Computed values

Zr2PbBa3O9 (P-3m1, trigonal) by r2SCAN+SOC → r²SCAN bandgap including SOC 3.37 eV
LiBeInBr4 (P21/m) by r2SCAN+SOC → r²SCAN bandgap including SOC 3.65 eV
IrGaSe3 (Pnma, orthorhombic) by r2SCAN+SOC → r²SCAN bandgap including SOC 1.52 eV
C24H22Br6N4O2Pt (P-1, triclinic) by r2SCAN+SOC → r²SCAN bandgap including SOC 2.05 eV
Al5KS8 (C2/m, monoclinic) by r2SCAN+SOC → r²SCAN bandgap including SOC 2.76 eV
ScNaGe2O6 pyroxene by r2SCAN+SOC → r²SCAN bandgap including SOC 4.50 eV
Ca7SBr12 (R-3, rhombohedral) by r2SCAN+SOC → r²SCAN bandgap including SOC 4.56 eV
In4RbI5 (I4/m, tetragonal) by r2SCAN+SOC → r²SCAN bandgap including SOC 1.81 eV